Formula, Symmetry, System, Functional, Result
tetragonal intermetallic Y₅AgCu₂, #140, -, DFT-r2SCAN, unit-cell parameter a 7.836 Å; length of lattice vector c 12.97 Å
orthorhombic intermetallic Y₂Co₅Ni₅, #47, "Pd_Ni center (next to 4 Co and 4 Ni), 1 out of 10", DFT-r2SCAN, unit-cell parameter a 4.015 Å; cell length b 4.717 Å; length of lattice vector c 8.796 Å; ⟨d⟩ from the doped site to its 8 NNs 2.595 Å; relative variation of the volume per atom 1.979 %
tetragonal intermetallic Ca₃LaPd₄, #123, "Y_Ca center (next to 6 Ca and 8 Pd), 1 out of 12", DFT-r2SCAN, unit-cell parameter a 3.560 Å; length of lattice vector c 14.17 Å; ⟨d⟩ from the doped site to its 14 NNs 3.203 Å; relative variation of the volume per atom 0.226 %
C40 molybdenum disilicide, -, "Mn_Mo center, 1 out of 9", DFT-r2SCAN, unit-cell parameter a 4.567 Å; length of lattice vector c 6.554 Å; ⟨d⟩ from the doped site to its 10 NNs 2.569 Å; relative variation of the volume per atom -1.096 %
trigonal TaW₃S₅Se₃, #156, "Nb_W center (site 1 of 3), 1 out of 9", r2SCAN+D3(BJ), unit-cell parameter a 3.271 Å; length of lattice vector c 25.04 Å; ⟨d⟩ from the doped site to its 6 NNs 2.464 Å; relative variation of the volume per atom 0.396 %
Sr3CaIrO6, R-3c, "Cl substituting for O, 1 in 24", DFT-r2SCAN, unit-cell parameter a 9.805 Å; length of lattice vector c 11.55 Å; d_avg (doped site to nearest atom) 2.335 Å; relative variation of the volume per atom 2.248 %
trigonal Bi₂Sb₄S₂Te₇, #156, -, r2SCAN+D3(BJ), unit-cell parameter a 4.231 Å; length of lattice vector c 30.32 Å
RhClI₂, -, freestanding sheet, DFT-HSE06, unit-cell parameter a 6.729 Å; cell length b 11.17 Å; vertical height h between the lowest and highest atoms 2.977 Å